Simulation summary

Ca₄Ga₃LiN₆ [Im-3m]; DFT-HSE06; elastic constant C44: 31.30 GPa; Poisson's ratio (Hill average): 0.276; longitudinal speed of sound in a polycrystal: 5.782 km/s; transverse speed of sound in a polycrystal: 3.218 km/s; elastic Debye temperature: 422.3 K
In₂MgO₆Sn [P-3m1]; PET-OMat-S+D3(BJ) (machine-learned potential); elastic constant C44: 27.29 GPa; Poisson's ratio (Hill average): 0.352